{"formula": "bare W(110) surface", "case": "reaction SiH3(NiPr2) → SiH2(NiPr2)* + H* (SiH3(NiPr2) = (diisopropylamino)silane) at a full inhibitor layer of butanethiol (bound by BuSH → C4H9* + S* + ½ H2; 2.7 per nm²), 1.48 nm² cell", "xc": "r2SCAN+rVV10", "remark": "the inhibitors move aside, over an unknown barrier", "reacting Si-H distance at the transition state [Å]": 2.03, "reacting Si-W distance at the transition state [Å]": 3.04, "reacting H-W distance at the transition state [Å]": 3.03}